Simulation summary

Within r2SCAN+rVV10, Ga2GeSb (P-3m1) is found to have a formation energy of 0.05 eV/atom.